Computed values

compound; symmetry; system; method; remark; result
ordered Hg0.2Zn0.8Te; Imm2; (100)-oriented surface, 8.7 Å thick layer; r2SCAN+rVV10; -; E_vac − E_CBM 3.50 eV
Hf3Te2; I4/mmm; 2D sheet, layer count 2; r2SCAN+rVV10; -; cleavage energy 0.47 J/m^2
ZrLaTe3; C2/m; (110)-oriented surface, 7.8 Å thick layer; r2SCAN+SOC; doubtful: it includes the strain energy of another functional's geometry; surface energy σ 0.49 J/m^2
Ga6Ni2Co; P-3m1; (10-10)-oriented surface, 13.8 Å thick layer; HSE06; -; calculated band gap 0.00 eV
In2AgAu6Sb; Cm; neutral missing Au atom (next to 1 Ag, 5 Au, 3 In and 1 Sb), 30-site supercell, all Δμ = 0 relative to the elemental phases; PBEsol; -; E_form 0.45 eV
Ti5Si; R32; (10-10) surface, 7.2 Å film; PBEsol; -; calculated band gap 0.00 eV
Cu2RbI3; Pnma; Sr substituting for Rb, site fraction 1/8; PET-MAD-S 1.6+D3(BJ) (machine-learned potential); -; substitution energy -0.52 eV
WMnAl2O8; Cmmm; (100)-oriented surface, 9.3 Å thick layer; HISS; doubtful: the result may owe much to the strain of another method's geometry; ionization energy 7.01 eV
Lu2Zr2O7; C2/m; -; r2SCAN; -; ΔHf -3.69 eV atom⁻¹
InZnF5; C2/c; O substituting for F (site 1 of 3), site fraction 1/20; HSE06; -; "calculated maximum bandgap in the neighbourhood of the Fermi energy 3.434 eV; calculated energy gap between occupied and unoccupied states 3.434 eV; net μ_spin per cell 1 μ_B; highest spin moment of any atom 0.875 μ_B"
Cd3HgSeTe3; Cm; (010) surface, 4.5 Å film; HISS; -; ionization energy 6.11 eV
Ba2Rh; P42/mnm; -; PBEsol; -; density of electronic states g(E) within roughly 0.2 eV on either side of the Fermi level 1.056 states/eV per atom
SnTi2NbS8; C2; 2D sheet, layer count 2; rev-vdW-DF2; -; work function φ 5.96 eV
ordered ZrTe0.5Se0.5; Amm2; -; PBEsol; -; "isotropic aggregate VP 5.240 km s⁻¹; polycrystalline transverse sound velocity 3.037 km s⁻¹; Debye temperature (elastic) 362.2 K"
ordered Mg0.25Hg0.125Zn0.625S; P3m1; P substituting for S (site 3 of 8), site fraction 1/24; PBEsol; doubtful; "net μ_spin per cell 0.224 μ_B; highest spin moment of any atom 0.057 μ_B"
CsClF; I4/mmm; (110)-oriented surface, 9.0 Å thick layer; PBEsol; -; calculated band gap 3.15 eV